Simulation summary

HSE06+D3(BJ)//r²SCAN+rVV10 predicts that a 2-atom Mn cluster on α-cristobalite SiO2(101) with 4.9 F per nm² (lowest form found, unreacted with the surface) (remark: the same calculation in r2SCAN+rVV10 missed its lab check; rests on an intact structure that is metastable against reacting with the surface) has a binding energy per atom against isolated adatoms (positive if bound) of 0.03 eV, an energy to detach one atom as an isolated adatom of 0.06 eV and a binding energy per atom against free atoms (positive if bound) of 0.34 eV.

rev-vdW-DF2 predicts that a 3-atom Ag cluster on β-Si3N4(10-10) with 4.5 NH2 and 4.5 NH per nm² (lowest form found, unreacted with the surface) (remark: the same calculation in r2SCAN+rVV10 missed its lab check) has a binding energy per atom against isolated adatoms (positive if bound) of 1.06 eV, an energy per atom relative to the bulk metal of 1.17 eV and a binding energy per atom against free atoms (positive if bound) of 1.60 eV.

PBEsol predicts that 6-atom rhenium cluster on the (111) surface of platinum (lowest form found, unreacted with the surface) (remark: the same calculation in r2SCAN+rVV10 missed its lab check) has a binding energy per atom against isolated adatoms (positive if bound) of 1.43 eV, an energy to detach one atom as an isolated adatom of 1.75 eV, an energy per atom relative to the bulk metal of 1.57 eV, a binding energy per atom against free atoms (positive if bound) of 7.22 eV, an energy to split into adsorbed clusters of 4 and 2 atoms of 2.54 eV and an energy to split into adsorbed clusters of 3 and 3 atoms of 2.63 eV.

PBEsol gives Mn_2 cluster on the hydroxylated (-111) surface of monoclinic HfO2 with 2.3 nm⁻² terminal OH and 2.3 nm⁻² bridging OH (lowest form found, unreacted with the surface) (remark: the same calculation in r2SCAN+rVV10 missed its lab check; may include a change of the surface itself; a cluster changed between flat and heaped in this method; its magnetic state differs between methods) a binding energy per atom against isolated adatoms (positive if bound) of 0.56 eV, an energy to detach one atom as an isolated adatom of 1.12 eV and a binding energy per atom against free atoms (positive if bound) of 1.92 eV.

r²SCAN+rVV10 predicts that indium cluster (n = 3) on a monolayer MoTe2 support (lowest form found, unreacted with the surface) (remark: this method missed its lab check) has a binding energy per atom against isolated adatoms (positive if bound) of 0.25 eV, an energy to detach one atom as an isolated adatom of 0.55 eV and a binding energy per atom against free atoms (positive if bound) of 1.56 eV.